crystal & system & functional & electron affinity [eV] \\
\hline
BiAlO3 & (001) film, about 10 Å thick (on the ordered crystal's own axes), with La for the outermost Bi & HISS+SOC & 2.42 \\